Ta2Ti2GeSi (P4mm) was studied in DFT (r2SCAN) (remark: without LO-TO splitting), where its highest-frequency Γ mode without LO–TO splitting equals 419 cm-1.

Within DFT-PBEsol, Au2InAlS2Se2 (P1) (remark: without LO-TO splitting) is found to have a highest-frequency Γ mode without LO–TO splitting of 409 cm-1.

KHBr2 (I4/mcm) was studied in SevenNet-0 (machine-learned potential) (remark: without LO-TO splitting), where its highest-frequency Γ mode without LO–TO splitting equals 637 cm-1.

Y3Pt2NiGa3 (P-62m) was studied in PET-OMat-S (machine-learned potential) (remark: without LO-TO splitting), where its highest-frequency Γ mode without LO–TO splitting equals 197 cm-1.